* Mg3ZnGa4 (P-1), neutral gallium-on-magnesium antisite defect (12-fold site), 32-atom cell, chemical potentials of the pure elements: vdW-DF2 (remark: doubtful: it includes the strain energy of another functional's geometry) defect formation energy 0.2 eV
* Ca3Sc3ZnS8 (R-3m), neutral zinc-on-scandium antisite defect, 60-atom cell, chemical potentials of the pure elements: DFT-LDA (remark: doubtful: it includes the strain energy of another functional's geometry) defect formation energy 3.6 eV
* TiNb2Sn (P42/mmc), neutral missing tin atom, 32-atom cell, chemical potentials of the pure elements: HSE06 hybrid DFT (remark: doubtful: it includes the strain energy of another functional's geometry) defect formation energy 4.8 eV
* Pb3Zn2S5 (C2/m), neutral Pb-on-Zn antisite, 30-atom cell, from the pure elements: optPBE-vdW (remark: doubtful: it includes the strain energy of another functional's geometry) defect formation energy 0.2 eV
* Zr4InTe8 (R-3m), neutral interstitial nitrogen, 26-atom cell, chemical potentials of the pure elements: GGA-PBEsol defect formation energy -0.1 eV
* Ga5Al2As6Sb (R3m), neutral antimony self-interstitial, 42-atom cell, chemical potentials of the pure elements: r2SCAN+D3(BJ) (remark: doubtful: it includes the strain energy of another functional's geometry) defect formation energy 3.8 eV
* PbCdSn2Se4 (P-1), neutral interstitial copper, 32-atom cell, chemical potentials of the pure elements: HSE06 hybrid DFT (remark: doubtful: it includes the strain energy of another functional's geometry) defect formation energy 1.2 eV
* ScCu2O4 (I41/a), neutral H interstitial, 28-atom cell, from the pure elements: r2SCAN+D3(BJ)-ATM (remark: doubtful: it includes the strain energy of another functional's geometry) defect formation energy -0.3 eV
* TiCrC (R3m), neutral missing chromium atom, 36-atom cell, chemical potentials of the pure elements: HSE06 hybrid DFT (remark: doubtful: it includes the strain energy of another functional's geometry) defect formation energy 1.0 eV
* Ni5GaSe2, neutral selenium-on-gallium antisite defect in a sheet, 32-atom cell, chemical potentials of the pure elements: r2SCAN meta-GGA defect formation energy 2.1 eV
* HfSn3S7Se (Cm), neutral selenium-on-sulfur antisite defect (site 2 of 7), 24-atom cell, chemical potentials of the pure elements: BEEF-vdW (remark: doubtful: it includes the strain energy of another functional's geometry) defect formation energy 0.3 eV
* HgZn3STe3 (P3m1), neutral missing zinc atom (next to 3 S and 1 Te), 32-atom cell, chemical potentials of the pure elements: r2SCAN meta-GGA (remark: doubtful) defect formation energy 2.0 eV
* Zr4CoPd (P4/mcc), neutral cobalt-on-palladium antisite defect, 24-atom cell, chemical potentials of the pure elements: GGA-PBEsol defect formation energy 0.9 eV
* RuPt2CuAl2 (P-4m2), neutral Al vacancy (site 2 of 2), 24-atom cell, from the pure elements: PET-MAD-S 1.6 (machine-learned potential) defect formation energy 3.4 eV
* NiCu5Al2 (P4/mmm), neutral nickel-on-copper antisite defect (next to 4 Al, 6 Cu and 2 Ni), 32-atom cell, chemical potentials of the pure elements: HSE06 hybrid DFT (remark: doubtful: it includes the strain energy of another functional's geometry) defect formation energy -0.3 eV
* SrZnC2N4 (P21/m), neutral carbon-on-zinc antisite defect, 32-atom cell, chemical potentials of the pure elements: MACE-MPA-0 (machine-learned potential) defect formation energy 2.6 eV